According to r2SCAN+rVV10, the reaction O-[C5H13O2Si]* + Ru(EtCp)2 → O-Ru(EtCp)* + [C5H13O2Si]EtCp* (Ru(EtCp)2 = bis(ethylcyclopentadienyl)ruthenium) at a full inhibitor layer of trimethoxy(propyl)silane (bound by Si(nPr)(OMe)3 + H* → SiC5H13O2* + CH4O; 2.3 per nm²), less one molecule per cell, on hydroxylated m-ZrO₂(1̄11), bridging OH coverage 4.5 nm⁻² (1.33 nm² cell) has a QTAIM charge of the reacting O atom at the transition state of -1.24 e, a QTAIM charge of the reacting Si atom at the transition state of 3.08 e, a QTAIM charge of the reacting Ru atom at the transition state of 0.81 e and a QTAIM charge of the reacting C atom at the transition state of -0.54 e.

According to r²SCAN, oxygen vacancy near the a-HfO₂/a-InGaZnO₄ interface (0.0 Å into the amorphous HfO2 from interface 1, total charge +1, reaction: H in the O vacancy → the vacancy + H on a nearby anion) (remark: one path at one site in one model; an end point may not be fully relaxed; may include a change elsewhere in the stack; the path dips below its start; not checked against measurements) has an energy change of the reaction (products minus reactants) of 0.03 eV.

At the rev-vdW-DF2 level, CH₃C(ads) → CH₂C(ads) + H(ads) on ε-TaN(101̄1) (N termination) (remark: not checked against measurements) shows a ΔE_rxn (species adsorbed separately) of -0.41 eV.

According to ωB97M-V/SMD//B3LYP-D4 with 12 explicit outer waters plus a DLPNO-CCSD(T) correction found without them, the aqueous equilibrium [ZrCl2(H2O)6]²⁺ + Cl⁻ ⇌ [ZrCl3(H2O)4]⁺ + 2 H2O (remark: the same calculation in ωB97M-V/SMD missed its lab check; the method's mean absolute error on like measurements is 2.3 log units) has a log10 of the stability constant at 25 °C of 1.0.

According to HSE06 on r2SCAN geometries, an H atom (neighbours Ga at 1.91 Å (which has 4 O), In at 2.43 Å (4 O); nearest O at 2.13 and 2.41 Å) with the most spin in its sphere at interstitial H (charge 0; as H on metal; nearest metals Ga at 1.9 Å, In at 2.4 Å, In at 2.5 Å, In at 2.6 Å and Ga at 2.9 Å) in a-InGaZnO (In:Ga:Zn = 3:2:1) (remark: a learned potential made the glass; this form is never the stable one in HSE06) has an isotropic part of the ¹H hyperfine tensor of 1071 MHz, a ¹H hyperfine coupling tensor principal component (smallest in magnitude) of 1065 MHz, a ¹H hyperfine coupling tensor principal component (intermediate in magnitude) of 1070 MHz and a ¹H A-tensor principal value (largest by absolute value) of 1077 MHz.

According to HISS, a single H atom trapped in an O vacancy in low-density amorphous InGaZnO₄ (4.75 g cm⁻³) (mean over sites) (remark: a learned potential made the glass; not checked against measurements) has a min. single-hop energy barrier for hydroxyl formation from H bound to metal, charge state +1 of 1.47 eV and an Ea,min of a single metal-to-metal H hop, q = +1 of 1.74 eV.

According to r²SCAN, ZrReSi (P6̄2m) (r2SCAN structure) has a ⟨vF⟩ of 3.90 ×10⁵ m/s.

According to binary-encounter-Bethe (BEB) theory on Hartree-Fock orbitals with an ωB97M-V threshold, gaseous TaF5(NH3) (name: amminepentafluorotantalum) (remark: not checked against measurements; Hartree-Fock's electronic state may differ from DFT's) has an electron-impact total ionization cross section (TICS) at 15 eV of 0.0682 Å², an electron-impact total ionization cross section (TICS) at 20 eV of 0.822 Å², an electron-impact total ionization cross section (TICS) at 30 eV of 4.06 Å², an electron-impact total ionization cross section (TICS) at 50 eV of 7.70 Å², an electron-impact total ionization cross section (TICS) at 70 eV of 9.37 Å² and an electron-impact total ionization cross section (TICS) at 100 eV of 10.2 Å².

According to ωB97M-V/SMD//B3LYP-D4, intermediate 2 of the Si(NHSiH₃)F₂-NHSiH₃ + H₃PO₄ reaction (Si–N cleavage, aqueous, silicon nitride cluster model) (3 further explicit waters, etchant at 1 mol/L, associative path; at this point: adduct) has a Wiberg bond order between the central Si and the leaving N of 0.45, an intrinsic atomic orbital partial charge on the central silicon atom of 1.90 e, a q_IAO(leaving N) of -0.94 e and a Wiberg bond order of the new Si–O bond of 0.62.

At the ωB97M-V/C-PCM//B3LYP-D4 level, Si-C bond oxidation by H₂SO₅(aq) (low-k organosilicate, cluster model Si(OH)₃-CH₃) (3 further explicit waters, etchant at 1 mol/L, its parts already together, multistep oxidation) (remark: this method missed its lab check; probably too high, as this functional overestimates saddles with a long O-O bond) shows a largest free energy barrier at 25 °C measured from the reactants or any preceding minimum of 167.0 kJ mol⁻¹ and a log10(k_Eyring/s⁻¹) per bond at 25 °C with 1 mol/L pre-associated etchant of -16.5.

According to r²SCAN, a Ta dopant on a Si site (Ta_Si) in beta-Si₃N₄ (charge +1) has a separation between the tantalum atom and each of its 3 nearest nitrogen atoms of 1.91 Å, a longitudinal force constant ΦL(Ta–N) for the 3 N atoms nearest to Ta of 24.1 eV/Å², a separation between tantalum and its 4th closest neighboring nitrogen atom of 1.92 Å and a k_stretch(Ta–N) for the 4th nearest N of 22.5 eV/Å².

According to r2SCAN+rVV10, polar orthorhombic ZrO₂ with Ce substituting for 6.25% of the cations ((111) film at -3% biaxial strain, one quasi-random Zr30Ce2O64 cell, uniform polarization reversal through the tetragonal structure) has a transition-state volume per cation of 33.67 Å3 and a calculated band gap (at the transition state) of 2.65 eV.

At the rev-vdW-DF2 with HSE06 band edges level, As on Si's site in 4H-SiC (P63mc) (on the 2a site with 4 C neighbours at a mean 1.88 Å, with the pure elements as reservoirs) (remark: not checked against measurements) shows a formation energy ΔEf with the Fermi level at the center of the bandgap of 2.38 eV and a most stable charge state with the Fermi level at midgap of 1 e.

According to PBEsol + Landauer transport, the Σ5 (310)[001] symmetric tilt GB in CsCl-type RuAl with Co on Ru sites (3.55 solute atoms per nm²) (remark: the same calculation in r2SCAN missed its lab check on pure metals' clean boundaries; what a magnetic solute adds depends strongly on the functional; may not be converged) has a spin-up channel area-specific resistance of 4.23 fΩ m² and a spin-down specific resistance of 4.08 fΩ m².

At the scalar-relativistic r2SCAN level, a neutral S atom interacting with a neutral V atom in vacuum (lowest electronic state found) shows a highest occupied molecular orbital energy at a separation of 0.2 Å of -5.37 eV, a highest occupied molecular orbital energy at a separation of 0.25 Å of -1.63 eV, a highest occupied molecular orbital energy at a separation of 0.3 Å of -4.82 eV, a highest occupied molecular orbital energy at a separation of 0.35 Å of -4.66 eV, a highest occupied molecular orbital energy at a separation of 0.4 Å of -4.86 eV and a highest occupied molecular orbital energy at a separation of 0.45 Å of -3.47 eV.

According to r2SCAN+rVV10, lithium ad-atom on a single freestanding sheet of 2H-phase MoS₂ has a stable charge state at midgap Fermi level of 1 e.